Computed values

vanadium nitride (VN) [No. 225]; DFT-LDA; density of electronic states g(E) within roughly 0.2 eV on either side of the Fermi level 0.797 states/eV per atom; mean magnitude of the group velocity on the Fermi surface 4.628 10⁵ m/s